With HSE06 hybrid DFT, we obtain for SmHO [P4/nmm] (remark: 4f levels left out) a calculated least direct gap of 3.50 eV. Calculations on the (100) surface of TbRhO3 [Pnma] with r2SCAN+U yield a surface energy of 1.85 J/m2.